DFT results

Experiment gives NiSi (Pnma) a Young's modulus of 132 GPa (average in polycrystalline thin film). PBE gives B20 NiSi (space group P213) a shear modulus of 42.7 GPa and a modulus of elasticity of 119 GPa.
Experiment gives SiC (P63mc) a band gap of 2.86 eV (8H, indirect, exciton gap). r2SCAN predicts that 8H-SiC has a calculated band-gap energy of 2.63 eV.
r2SCAN gives orthorhombic CsUF7 (space group Pmmn, No. 59) a magnetic moment per atom of 0.00 μ_B/atom.
r2SCAN predicts that Na3VO4 (space group I-42m) has a calculated minimum direct band gap of 4.51 eV.